Simulation summary

## Hg4Se2STe in Pm
r2SCAN+D4 results
remark: doubtful: it includes the strain energy of another functional's geometry
E_f: -0.19 eV/atom

## cubic PdPtYLa in F-43m
OFR2 results
E_f: -0.95 eV/atom

## trigonal Mg5SrP4 in P-3m1
DFT (LDA) results
E_f: -0.84 eV/atom

## orthorhombic IrCoGe2 in Pmn2_1
r2SCAN-L results
E_f: -0.19 eV/atom

## trigonal In6PAs4Sb in P3m1
WC results
E_f: -0.16 eV/atom

## rhombohedral AlCrH6 in R-3
PET-OMat-S (machine-learned potential) results
E_f: 0.12 eV/atom

## SrNiAgGa in R3m
DFT-PBEsol results
E_f: -0.26 eV/atom

## Sc4In2GaN7 in R3m
PET-MAD-S 1.6+D3(BJ) (machine-learned potential) results
E_f: -1.34 eV/atom

## AgH4MoNSe4 in I-4
vdW-DF-C09 results
E_f: -0.33 eV/atom

## Rb2MnI5Br in I4mm
DFT (LDA) results
remark: doubtful: it includes the strain energy of another functional's geometry
E_f: -1.16 eV/atom

## orthorhombic VTi3C2N2 in Cmmm
DFT-HSE06 results
remark: doubtful: it includes the strain energy of another functional's geometry
E_f: -1.32 eV/atom

## hexagonal AgLi3Te in P6_3/m
optB88-vdW results
remark: doubtful: it includes the strain energy of another functional's geometry
E_f: -0.52 eV/atom

## Ni2In-type CaH2 in P63/mmc, started as P63/mmc
SCAN+rVV10 results
E_f: -0.64 eV/atom
experimental value: CaH2 (orthorhombic, C29 type, Pnma): formation enthalpy = -45.1 kcal/mol, or -0.652 eV/atom

## monoclinic ZrSe2I2 in C2/m
DFT (LDA) results
remark: doubtful: it includes the strain energy of another functional's geometry
E_f: -1.12 eV/atom

## rhombohedral NiYGe2 in R-3m
DFT-PBEsol results
E_f: -0.73 eV/atom

## monoclinic Au3CuF8 in C2/m
r2SCAN+D3(BJ) results
E_f: -1.14 eV/atom

## Al4SnSiSe2 in I-4
DFT (LDA) results
E_f: -0.24 eV/atom

## hexagonal RuBaTe in P-6m2
optB86b-vdW results
E_f: -0.40 eV/atom

## B2Al3P2As3 in R3m
AM05 results
remark: doubtful: it includes the strain energy of another functional's geometry
E_f: -0.10 eV/atom

## Al5Bi2AsSe3 in Pmm2
DFT (LDA) results
E_f: -0.41 eV/atom

## tetragonal AuZr2Hf in P4/mmm
BLYP results
E_f: -0.34 eV/atom

## monoclinic SnPb2SrTe4 in P2/m
r2SCAN+SOC results
remark: doubtful: it includes the strain energy of another functional's geometry
E_f: -0.75 eV/atom

## trigonal Th2NBiO in P3m1
DFT-PBEsol results
E_f: -2.02 eV/atom

## orthorhombic Al5InSb6 in C222
DFT-PBEsol results
E_f: -0.10 eV/atom